Calculated properties

Calculations on zinc thiogallate in I-42d, No. 122 with r2SCAN yield a magnetization M of 0.00 Bohr magnetons per atom.

Calculations on HgBe4Se5 in Cc with r2SCAN+rVV10 yield an atomic volume of 19.0 Å³/atom.

Calculations on AlMn2Mg in Fm-3m, No. 225 with r2SCAN yield a calculated band gap E_g of 0.00 eV.

Calculations on YZn4Ge2 in Cmc21 with r2SCAN yield a D_calc of 6.37 g/cc, an energy relative to competing phases of 138 meV/atom, a cohesive energy E_c of 2.76 eV atom⁻¹ and a DOS(E_F) of 0.27 per eV per atom.

With r2SCAN+rVV10, we obtain for WSb2F in P-3, No. 147 a magnetization M of 0.00 Bohr magnetons per atom.

Calculations on the TiBa4As4 (100) surface in P-43n, No. 218 with r2SCAN (remark: may be polar) yield a specific surface energy of 0.57 J/m^2.

Calculations on FeNiSbAs in P21/m (double counting: fixed, bands: r2scan, kelvin: 600) with r2SCAN+DMFT at 600 K with a fixed double counting yield a proportion of states on the magnetic ions at the poorer edge of the DMFT band gap, defined as 0 if the gap is absent or set by a broad band of 0.00 %.

With r2SCAN+rVV10, we obtain for GaSiSbSe in R3m, No. 160 an energy cost of exfoliation per unit area (ΔE_exf) of 15.6 meV/Å².

With r2SCAN+rVV10, we obtain for WC-type molybdenum phosphide a ΔE_f of -0.73 eV atom⁻¹.

Calculations on Sn3VO5 in P21/c with r2SCAN+U+rVV10 yield an atomic volume of 16.1 Å³/atom.

With r2SCAN, we obtain for Mn2ZrO6 in P42/mnm an atomic volume of 10.4 Å³/atom.

Calculations on MnMgSc4 in F-43m, No. 216 (double counting: fixed, bands: r2scan, kelvin: 300) with r2SCAN+DMFT at 300 K with a fixed double counting yield a proportion of states on the magnetic ions at the poorer edge of the DMFT band gap, defined as 0 if the gap is absent or set by a broad band of 0.00 %.

Calculations on ZnMn3NbZr in P-3m1, No. 164 with r2SCAN yield a magnetization M of 0.00 Bohr magnetons per atom.

With r2SCAN+rVV10, we obtain for CrBiBPTe6 in P1, No. 1 an atomic volume of 29.2 Å³/atom.

Calculations on IrTaSi in Pnma, No. 62 with r2SCAN+rVV10 yield a D_calc of 15.24 g/cc, an energy relative to competing phases of -173 meV/atom, a cohesive energy E_c of 7.80 eV atom⁻¹ and a DOS(E_F) of 0.17 per eV per atom.

Calculations on VFeCuSe4 in Imma, No. 74 with r2SCAN+rVV10 yield a magnetization M of 0.58 Bohr magnetons per atom.

Calculations on WRuO6 in P2, No. 3 with r2SCAN+rVV10 yield a site magnetic moment (max.) of 1.00 μB, a magnetisation μ_0M of 0.00 T and a magnitude of the spin polarisation P at the Fermi energy of 0.00 %.

With r2SCAN, we obtain for AlMo4N5 in P21212 a D_calc of 7.49 g/cc, an energy relative to competing phases of 51 meV/atom, a cohesive energy E_c of 5.72 eV atom⁻¹ and a DOS(E_F) of 0.11 per eV per atom.

Calculations on Al2FeMg in Cmcm, No. 63 with r2SCAN yield a bulk elastic modulus of 74 GPa.

Calculations on Ba3HfSe5 in C2/c with r2SCAN yield an atomic volume of 31.5 Å³/atom.

Calculations on Sn3InSb in C2/m, No. 12 with HSE06 with spin-orbit coupling yield an E_inv (HSE06, negative for inverted bands) of -0.57 eV.

With r2SCAN+rVV10, we obtain for Ni2Bi2S5 in C2/m, No. 12 an atomic volume of 19.8 Å³/atom.

With r2SCAN+rVV10, we obtain for the HfSr2S3 (10-11) surface in P63/mmc, No. 194 (remark: may be polar) a specific surface energy of 0.88 J/m^2.

With r2SCAN+rVV10, we obtain for WFeBi2 in P-3m1 an atomic volume of 24.6 Å³/atom.

With r2SCAN, we obtain for RuSrO5 in P-1, No. 2 a site magnetic moment (max.) of 0.57 μB, a magnetisation μ_0M of 0.00 T, a magnitude of the spin polarisation P at the Fermi energy of 0.00 % and an energetic preference for ferromagnetism over the lowest-lying alternative ordering of -7 meV per magnetic atom.

Calculations on FeBSe3 in R-3, No. 148 with r2SCAN+rVV10 yield an atomic volume of 18.2 Å³/atom.

With r2SCAN+U+rVV10, we obtain for PdFeBi2O6 in Pc, No. 7 a ΔE_f of -1.19 eV atom⁻¹.

With r2SCAN, we obtain for AlCo3Zn2S8 in P-43m, No. 215 a calculated band gap E_g of 1.03 eV.

With PBEsol, we obtain for CrTb3Nd3SbTe in P-6, No. 174 a rigidity modulus of 31 GPa and an E of 78 GPa.

Calculations on Co5MnTa2B2 in P4/mbm, No. 127 with r2SCAN yield a magnetization M of 0.80 Bohr magnetons per atom.

With r2SCAN+DMFT at 600 K with a fixed double counting, paramagnetic, we obtain for CdRh4Fe3 in Im-3m, No. 229 (double counting: fixed, bands: r2scan, kelvin: 600) a DMFT-calculated electronic gap of the paramagnet of 0.0 eV, a largest long-time local moment (z component, paramagnetic DMFT) of 2.88 μB and a largest equal-time local moment ⟨m_z²⟩^(1/2) from dynamical mean-field theory (DMFT) of 3.03 μB.

With r2SCAN+rVV10, we obtain for MoSnHfTe6 in P3, No. 143 a ΔE_f of -0.46 eV atom⁻¹.